DFT results

At the r²SCAN on HSE06 geometries level, Li_Ga–As_N in hexagonal GaN (charge +1, spin 1/2, about C1 symmetry, nucleus: Li with 3 N at 1.89 to 2.06 Å, 1 As at 2.32 Å and 3 Ga at 2.41 to 2.58 Å, part of the defect, 2.32 Å from the atom with the most spin) (remark: a lower, rearranged state exists) shows an isotropic ⁷Li hyperfine coupling a of 5.10 MHz, an axial ⁷Li hyperfine coupling b (A∥ = a + 2b) of -0.80 MHz and a net spin on the atom (in its Voronoi cell) of 0.006 electrons.
At the HSE level, Li_Al–B_Al in wurtzite AlN (charge -1, spin 1/2, about C1 symmetry, nucleus: Li with 3 N at 1.94 to 1.97 Å, part of the defect, 2.47 Å from the atom with the most spin) shows an isotropic ⁷Li hyperfine coupling a of -5.00 MHz, an axial ⁷Li hyperfine coupling b (A∥ = a + 2b) of 2.46 MHz, a quadrupole coupling eQVzz/h of ⁷Li of -0.38 MHz, a field-gradient asymmetry η of 0.17, a net spin on the atom (in its Voronoi cell) of 0.021 electrons and a net p spin on the atom (in its PAW sphere) of 0.001 electrons.